First-principles data

Q: What does derived from AMSET without the carriers' screening of phonons (r²SCAN's bands fitted to HSE06's, with spin-orbit coupling), and from the phonons' Boltzmann equation (r²SCAN) give for cristobalite-type BAsO4?
A: The maximum n-type thermoelectric figure of merit at 900 K (κ_L scaled from 300 K) is 0.0178.